DFT results

bare Ru(0001) surface, reaction Br* + H* → HBr (ligand's removal by adsorbed hydrogen; following HBr → Br* + H*), surface supercell of 1.01 nm²
functional: RPBE//r2SCAN+rVV10
remark: not checked against measurements
ΔE‡: 2.05 eV
reverse barrier from an intermediate: 0.13 eV
overall activation energy, largest rise from any state to a later one, with desorption included: 2.05 eV

amorphous SiO2 with 4.1 OH per nm², etch step (*O)3SiF + H2O(g) + H2O(g) → (*O)2SiF(OH) + *OH + H2O(g) (H2O breaking the Si-O back bond, with a second H2O as the proton's relay), at the Si that starts bonded to F at 1.58, O at 1.60, O at 1.61 and O at 1.63 Å, whose 1.61 Å bond breaks, 1.45 nm² cell
functional: transition-state theory on HSE06-D3(BJ)//r2SCAN+rVV10 with a ωB97M-V cluster correction
remark: r2SCAN+rVV10 missed its lab check on barriers; a higher saddle may lie on the way; one patch of a glass that a learned potential made; one site of one small amorphous model; other bonds change too; the reference surface relaxed to a lower form; the surface is metastable, as it has a lower form
common logarithm of the rate coefficient in s⁻¹ for crossing the barrier from the adsorbed state at 25 °C: -5.2
common logarithm of the rate coefficient in s⁻¹ for crossing the barrier from the adsorbed state at 250 °C: 1.1
common logarithm of the rate coefficient in s⁻¹ for crossing the barrier from the adsorbed state at 600 °C: 4.3

amorphous InGaZnO4 of low density (5.53 g/cm³), Ga atom (with a share of the trapped electrons; neighbours O at 1.87, 1.90 and 1.92 Å; nearest metal In at 2.64 Å; 1.58 Å from the defect) at an O vacancy (charge 0; the missing O was bonded to 1 In and 2 Ga; nearest metals Ga at 1.6 Å, In at 1.7 Å, Ga at 2.5 Å, Zn at 3.0 Å and Ga at 3.5 Å)
functional: LAK on r2SCAN geometries
remark: such values missed their lab check; a learned potential made the glass
⁷¹Ga quadrupole coupling constant (C_Q): -16.5 MHz
EFG tensor asymmetry: 0.70

Si (#227), Co substituting for Si at the interstitial-type Frank partial, Burgers vector 1/3⟨111⟩, line along ⟨110⟩, fault plane (111), core structure: 5/7 ring, with every atom fourfold, one defect per 15.4 Å of line
functional: HSE06 on r2SCAN geometries
remark: the same calculation in r2SCAN missed its lab check
defect–dislocation interaction energy, attraction counted as positive, Fermi energy 0.19 eV above the valence band edge: 1.65 eV
defect–dislocation interaction energy, attraction counted as positive, Fermi energy 0.8 eV above the valence band edge: 1.32 eV

adsorbate-free monoclinic HfO2(001) surface, ordered monolayer of the thiol C12H23F3S (R-SH → RS* + H*, R = 12,12,12-trifluorododecyl, H* on a surface anion), surface density 3.79 molecules per nm², 1 in each cell
functional: r2SCAN+rVV10 on rev-vdW-DF2 geometries
remark: this kind of calculation missed its lab check; such changes were mostly too negative
coating-induced vacuum level shift without band bending: 1.44 eV